First-principles data

AlAs$_3$Ga$_2$(0 1 0) surface in Imm2, film thickness 6.1 Å / MACE-MPA-0 (machine-learned potential) / specific surface energy 0.6 J/m^2
beta-brass (CuZn) in Pm-3m, (110) surface, 8.2 Å film / PBE+D3(BJ) (remark: doubtful: it includes the strain energy of another functional's geometry) / specific surface energy 1.8 J/m^2
In3PAsSb in Cm, (010) surface, 8.9 Å film / optB86b-vdW (remark: doubtful: it includes the strain energy of another functional's geometry) / specific surface energy 0.6 J/m^2
Ag2ClBr in R-3m, (11-20) surface, 3.9 Å film / PET-MAD-S 1.6 (machine-learned potential) / specific surface energy 0.3 J/m^2
BiIS(0 1 0) surface in Pnma, film thickness 8.3 Å / r²SCAN (remark: doubtful: it includes the strain energy of another functional's geometry) / specific surface energy 0.2 J/m^2
AsIn$_2$P(11$\bar{2}$0) surface in P3m1, film thickness 6.3 Å / r²SCAN / specific surface energy 0.6 J/m^2
Cu$_2$Ni(1 0 0) surface in Immm, film thickness 6.2 Å / WC (remark: doubtful: it includes the strain energy of another functional's geometry) / specific surface energy 2.2 J/m^2
In$_6$PSb$_5$(10$\bar{1}$0) surface in P$\bar{3}$m1, film thickness 3.7 Å / GGA-PBEsol (remark: doubtful: it includes the strain energy of another functional's geometry) / specific surface energy 0.5 J/m^2
WMo2C3 in P-6m2, (11-20) surface, 5.8 Å film / PET-OMat-S (machine-learned potential) / specific surface energy 3.5 J/m^2
SSeSn(1 1 0) surface in Imma, film thickness 10.6 Å / PET-OMAD-S (machine-learned potential) / specific surface energy 0.3 J/m^2
AlSi$_2$Y$_2$(1 0 0) surface in Immm, film thickness 4.1 Å / PET-MAD-S 1.6 (machine-learned potential) / specific surface energy 1.4 J/m^2
dhcp Al(0001) surface in P6$_3$/mmc, film thickness 4.7 Å / PET-OMat-S (machine-learned potential) / specific surface energy 0.7 J/m^2 [experiment: Al (Fm-3m): mean surface energy 0.98 J/m²]
CoPW(0 0 1) surface in Pnma, film thickness 6.7 Å / r2SCAN+rVV10 (remark: doubtful: it includes the strain energy of another functional's geometry) / specific surface energy 2.9 J/m^2
body-centered cubic Mo(1 1 1) surface, film thickness 7.3 Å / spline MEAM (force field) / specific surface energy 3.2 J/m^2 [experiment: Mo (Im-3m): mean surface energy 2.6 J/m²]
Hf3Ge2 in P4/mbm, (100) surface, 10.8 Å film / GGA-PBE / specific surface energy 2.1 J/m^2
Ca$_2$N(11$\bar{2}$0) surface in R$\bar{3}$m, film thickness 5.3 Å / GGA-PBEsol / specific surface energy 0.9 J/m^2